Simulation summary

- gallium(III) nitride, Sb substitutional on Ga, spin magnetic moments of 1 and 0 μB in charge states +1 and 0, respectively: HISS (remark: this method missed its lab check) (+1/0) CTL above the VBM 3.13 eV, (+1/0) CTL below the CBM 0.93 eV
- cubic Y2O3 (Ia-3), interstitial Ru: G0W0 from r2SCAN + r2SCAN relaxation energies (remark: a lower state may be missing; less sure for a partly filled d or f shell; the host's gap may be too narrow; not converged with the cell's size; not checked against measurements) (+2/+1) CTL above the VBM 3.84 eV